formula & space group & case & theory & result \\
\hline
CaY₄AgSiBi & Fmmm, no. 69 & - & GGA-PBEsol & modulus of rigidity (G) 34 GPa; E 87 GPa \\
ScIrTe & F-43m, no. 216 & - & r²SCAN & heat of formation -1.0 eV atom⁻¹ \\
BaSr₂(O₂)₃ & P-1, no. 2 & - & r²SCAN & heat of formation -2.1 eV atom⁻¹ \\
Sr2SmNbO6 & P21/c & - & the study of doping limits (r2SCAN, against HSE06's band edges) & upper limit of the Fermi level under n-type doping, measured down from the CBM 0.38 eV \\
TiMnFeCo & F-43m & interstitial H & r²SCAN & interstitial hydrogen binding energy 0.20 eV; ΔV_rel(H_i) 3.5 Å³; change in total cell magnetisation on addition of one hydrogen atom 0.36 Bohr magnetons; net magnetic moment reduction caused by one added H atom -0.36 Bohr magnetons \\
Ag₂₃Hg(AsO₄)₇(SO₄) & C2, no. 5 & - & r²SCAN & modulus of rigidity (G) 9 GPa; E 27 GPa \\
Cs₂Ba₄Ag₂Au₂₁ & C2/m, no. 12 & - & r2SCAN+rVV10 & E 42 GPa \\
CaBi₂O₅ & Pbca, no. 61 & neutral Bi-site vacancy & r²SCAN & total magnetic moment difference (cell with one vacancy minus perfect cell) 1 Bohr magnetons \\
Ag₁₅Cd₈ZnGe₇BSe₃₂ & P1, no. 1 & - & HSEsol & calculated electronic band gap 0.7 eV \\
Nb3V7O20 & Cm & (110) surface & r²SCAN & surface energy γ 0.9 J/m2 \\
LiTlBaMgMoO₄(PO₄)₂ & P-3, no. 147 & - & r2SCAN+rVV10 & modulus of rigidity (G) 33 GPa; E 84 GPa \\
La3Pt8Bi & R3m & - & r²SCAN & V/N 20 Å3/atom \\